Crystal; System; Method; Remark; ⁶⁷Zn quadrupole coupling C_Q (eQV_zz/h) [MHz]
reduced-density amorphous InGaZnO4 (ρ = 5.24 g cm⁻³); "Zn atom (bonded to 5 O; 3.78 Å from the defect) at interstitial H (charge -1; as a hydroxyl; nearest metals Ga at 2.5 Å, In at 2.6 Å, In at 2.8 Å, In at 2.8 Å and In at 3.1 Å)"; HSE06 on r2SCAN geometries; "such values missed their lab check; a learned potential made the glass; metals trap two of the electrons, and in HSE06 such forms are almost never as stable as charge +1"; 18.8